Calculated properties

- Y2MoO2 in I4/mmm, tetragonal: GGA-PBEsol calculated density 5.569 g/cm3, average distance from each atom to its closest neighbor 2.445 Å, a-axis lattice constant 3.849 Å, lattice constant c 12.31 Å, average bond length from Y to its 4 closest atoms 2.214 Å
- AgInTe2 in Pmn2_1, orthorhombic: r²SCAN calculated density 5.771 g/cm3, average distance from each atom to its closest neighbor 2.763 Å, a-axis lattice constant 4.632 Å, lattice constant b 9.177 Å, lattice constant c 6.469 Å, average bond length from Ag to its 4 closest atoms 2.790 Å; vs experiment: AgInTe2 (chalcopyrite, I-42d): density 6.12 g/cm³ (X-ray)
- Mg2SnGeO6 in C2/m, 1 + 1 superlattice: r²SCAN calculated density 5.585 g/cm3, average distance from each atom to its closest neighbor 1.980 Å, a-axis lattice constant 9.556 Å, lattice constant b 2.908 Å, lattice constant c 7.209 Å, angle β between the conventional lattice vectors a and c 94.12 °
- YCo2Ge in Cmcm: GGA-PBEsol calculated density 7.441 g/cm3, average distance from each atom to its closest neighbor 2.433 Å, a-axis lattice constant 3.906 Å, lattice constant b 16.68 Å, lattice constant c 3.829 Å, average bond length from Ge to its 5 closest atoms 2.329 Å
- KGaS2 in C2, monoclinic: r²SCAN calculated density 2.342 g/cm3, average distance from each atom to its closest neighbor 2.497 Å, a-axis lattice constant 12.05 Å, lattice constant b 6.994 Å, lattice constant c 5.986 Å, angle β between the conventional lattice vectors a and c 103.6 °
- Cu2AlGaTe4 in I-4, tetragonal, superlattice with 1/1 periodicity: HSE calculated density 5.518 g/cm3, average distance from each atom to its closest neighbor 2.608 Å, a-axis lattice constant 6.065 Å, lattice constant c 12.01 Å, average bond length from Ga to its 4 closest atoms 2.642 Å, average bond length from Al to its 4 closest atoms 2.632 Å
- CoSi in Pnma, orthorhombic: r²SCAN calculated density 6.366 g/cm3, average distance from each atom to its closest neighbor 2.265 Å, a-axis lattice constant 5.249 Å, lattice constant b 2.892 Å, lattice constant c 5.981 Å, average bond length from Co to its 10 closest atoms 2.481 Å; vs experiment: CoSi (B20, P213): density 6.5 g/cm³
- InBiTeSe in R3m, 1 + 1 superlattice: r²SCAN calculated density 7.062 g/cm3, average distance from each atom to its closest neighbor 3.065 Å, a-axis lattice constant 4.412 Å, lattice constant c 22.20 Å, average bond length from Te to its 6 closest atoms 3.247 Å, average bond length from Se to its 6 closest atoms 3.058 Å